At the r2SCAN+rVV10 level, a surface Hf atom (bonded to 6 O, and to O of the adsorbate; 1.1 Å below the adsorbate-free surface's top heavy atom) beside the adsorbed product of the step O-HfCl3* + H2O → O-HfCl2(OH)* + HCl (earlier: HfCl4 binds at O-H and loses Cl as HCl) on hydroxylated m-HfO2(001) slab with 7.6 bridge-bonded OH per nm² of surface (adsorbate coverage of 0.95 per nm²) (remark: the product may have lower forms) shows a smallest bonded Hf–O distance of 2.06 Å, a largest bonded Hf–O distance of 2.28 Å and a d(Hf–O_ads) of 2.19 Å.